Calculated properties

* SnV2I6 in P-31m: r²SCAN+rVV10, quasi-harmonic to first order mean linear thermal expansion at 300 K by r2SCAN 19.6 10⁻⁶/K, mean Grüneisen parameter at 300 K by r2SCAN 0.83, thermal pressure coefficient at 300 K by r2SCAN 0.94 MPa/K
* orthorhombic SrHfO3 in Pnma: r²SCAN, quasi-harmonic to first order mean linear thermal expansion at 300 K by r2SCAN 7.8 10⁻⁶/K, mean linear thermal expansion from 300 to 1000 K by r2SCAN 8.8 10⁻⁶/K, mean Grüneisen parameter at 300 K by r2SCAN 1.55, thermal pressure coefficient at 300 K by r2SCAN 3.83 MPa/K [observed: linear thermal expansion coefficient = 11.3 10⁻⁶/K (orthorhombic perovskite, ceramic, 300 to 1100 K, average linear, high-temperature X-ray diffraction)]
* tetragonal BeGaAlGeN4 in I-4: r²SCAN, quasi-harmonic to first order mean linear thermal expansion at 300 K by r2SCAN 3.8 10⁻⁶/K, mean linear thermal expansion from 300 to 1000 K by r2SCAN 5.7 10⁻⁶/K, mean Grüneisen parameter at 300 K by r2SCAN 0.88, thermal pressure coefficient at 300 K by r2SCAN 2.25 MPa/K
* orthorhombic Mg8WO4(SO4)7 in Cmm2: r²SCAN, quasi-harmonic to first order mean linear thermal expansion at 300 K by r2SCAN 13.9 10⁻⁶/K, mean linear thermal expansion from 300 to 1000 K by r2SCAN 15.7 10⁻⁶/K, mean Grüneisen parameter at 300 K by r2SCAN 1.14, thermal pressure coefficient at 300 K by r2SCAN 2.66 MPa/K
* Ti4W8Au3 in I4/mmm: r²SCAN, quasi-harmonic to first order mean linear thermal expansion at 300 K by r2SCAN 6.8 10⁻⁶/K, mean linear thermal expansion from 300 to 1000 K by r2SCAN 7.1 10⁻⁶/K, mean Grüneisen parameter at 300 K by r2SCAN 1.84, thermal pressure coefficient at 300 K by r2SCAN 4.50 MPa/K
* CaGe2O5 in C2/c: r²SCAN, quasi-harmonic to first order mean linear thermal expansion at 300 K by r2SCAN 8.4 10⁻⁶/K, mean linear thermal expansion from 300 to 1000 K by r2SCAN 9.9 10⁻⁶/K, mean Grüneisen parameter at 300 K by r2SCAN 0.98, thermal pressure coefficient at 300 K by r2SCAN 2.67 MPa/K
* tetragonal Ta2Co2GaSb in I-42d: r²SCAN+rVV10, quasi-harmonic to first order mean linear thermal expansion at 300 K by r2SCAN 6.3 10⁻⁶/K, mean linear thermal expansion from 300 to 1000 K by r2SCAN 6.7 10⁻⁶/K, mean Grüneisen parameter at 300 K by r2SCAN 1.53, thermal pressure coefficient at 300 K by r2SCAN 3.62 MPa/K
* tetragonal Sc2MoSi2 in P4/mbm: r²SCAN, quasi-harmonic to first order mean linear thermal expansion at 300 K by r2SCAN 8.3 10⁻⁶/K, mean linear thermal expansion from 300 to 1000 K by r2SCAN 9.1 10⁻⁶/K, mean Grüneisen parameter at 300 K by r2SCAN 1.49, thermal pressure coefficient at 300 K by r2SCAN 3.20 MPa/K, thermal expansion along a at 300 K by r2SCAN 7.2 10⁻⁶/K, thermal expansion along b at 300 K by r2SCAN 7.2 10⁻⁶/K
* Mo3Au2N2 in P63/mmc: r²SCAN, quasi-harmonic to first order mean linear thermal expansion at 300 K by r2SCAN 9.0 10⁻⁶/K, mean linear thermal expansion from 300 to 1000 K by r2SCAN 9.8 10⁻⁶/K, mean Grüneisen parameter at 300 K by r2SCAN 2.31, thermal pressure coefficient at 300 K by r2SCAN 6.51 MPa/K, thermal expansion along a at 300 K by r2SCAN 8.8 10⁻⁶/K, thermal expansion along b at 300 K by r2SCAN 8.8 10⁻⁶/K
* rhombohedral SiB6CP6 in R3m: r²SCAN+rVV10, quasi-harmonic to first order mean linear thermal expansion at 300 K by r2SCAN 3.1 10⁻⁶/K, mean linear thermal expansion from 300 to 1000 K by r2SCAN 5.0 10⁻⁶/K, mean Grüneisen parameter at 300 K by r2SCAN 0.76, thermal pressure coefficient at 300 K by r2SCAN 1.58 MPa/K
* triclinic Ba31O30(OH)Br in P1: r²SCAN, quasi-harmonic to first order mean linear thermal expansion at 300 K by r2SCAN 15.4 10⁻⁶/K, mean linear thermal expansion from 300 to 1000 K by r2SCAN 16.0 10⁻⁶/K, mean Grüneisen parameter at 300 K by r2SCAN 1.66, thermal pressure coefficient at 300 K by r2SCAN 2.95 MPa/K
* cubic K2LaSb3O10 in P23: r²SCAN, quasi-harmonic to first order mean linear thermal expansion at 300 K by r2SCAN 7.7 10⁻⁶/K, mean linear thermal expansion from 300 to 1000 K by r2SCAN 9.1 10⁻⁶/K, mean Grüneisen parameter at 300 K by r2SCAN 1.04, thermal pressure coefficient at 300 K by r2SCAN 2.35 MPa/K
* orthorhombic-I HfO2 in Pbca: r²SCAN, quasi-harmonic to first order mean linear thermal expansion at 300 K by r2SCAN 5.7 10⁻⁶/K, mean linear thermal expansion from 300 to 1000 K by r2SCAN 6.9 10⁻⁶/K, mean Grüneisen parameter at 300 K by r2SCAN 1.44, thermal pressure coefficient at 300 K by r2SCAN 4.07 MPa/K [observed: HfO2 (phase not stated): linear thermal expansion coefficient = 6.5 10⁻⁶/K (technical insulator ceramic)]
* cubic Ac4Al3CrO12 in Im-3m: r²SCAN, quasi-harmonic to first order mean linear thermal expansion at 300 K by r2SCAN 9.2 10⁻⁶/K, mean linear thermal expansion from 300 to 1000 K by r2SCAN 10.6 10⁻⁶/K, mean Grüneisen parameter at 300 K by r2SCAN 1.98, thermal pressure coefficient at 300 K by r2SCAN 5.41 MPa/K
* GaVO4 in C2/m: r²SCAN, quasi-harmonic to first order mean linear thermal expansion at 300 K by r2SCAN 7.7 10⁻⁶/K, mean linear thermal expansion from 300 to 1000 K by r2SCAN 8.9 10⁻⁶/K, mean Grüneisen parameter at 300 K by r2SCAN 1.22, thermal pressure coefficient at 300 K by r2SCAN 3.21 MPa/K
* trigonal CuZn2ScO4 in P-3m1: r²SCAN, quasi-harmonic to first order mean linear thermal expansion at 300 K by r2SCAN 4.1 10⁻⁶/K, mean linear thermal expansion from 300 to 1000 K by r2SCAN 5.6 10⁻⁶/K, mean Grüneisen parameter at 300 K by r2SCAN 0.67, thermal pressure coefficient at 300 K by r2SCAN 1.78 MPa/K
* tetragonal ScWMo2 in P4/nmm: r²SCAN, quasi-harmonic to first order mean linear thermal expansion at 300 K by r2SCAN 5.7 10⁻⁶/K, mean linear thermal expansion from 300 to 1000 K by r2SCAN 6.0 10⁻⁶/K, mean Grüneisen parameter at 300 K by r2SCAN 1.08, thermal pressure coefficient at 300 K by r2SCAN 2.40 MPa/K, thermal expansion along a at 300 K by r2SCAN 5.2 10⁻⁶/K, thermal expansion along b at 300 K by r2SCAN 5.2 10⁻⁶/K
* PbGd4Se3 in I4/mmm: r²SCAN+rVV10, quasi-harmonic to first order mean linear thermal expansion at 300 K by r2SCAN 11.9 10⁻⁶/K, mean linear thermal expansion from 300 to 1000 K by r2SCAN 12.3 10⁻⁶/K, mean Grüneisen parameter at 300 K by r2SCAN 1.65, thermal pressure coefficient at 300 K by r2SCAN 2.55 MPa/K
* tetragonal YCo2Si2 in I4/mmm: r²SCAN, quasi-harmonic to first order mean linear thermal expansion at 300 K by r2SCAN 8.4 10⁻⁶/K, mean linear thermal expansion from 300 to 1000 K by r2SCAN 9.4 10⁻⁶/K, mean Grüneisen parameter at 300 K by r2SCAN 1.53, thermal pressure coefficient at 300 K by r2SCAN 3.83 MPa/K, thermal expansion along a at 300 K by r2SCAN 10.1 10⁻⁶/K, thermal expansion along b at 300 K by r2SCAN 10.1 10⁻⁶/K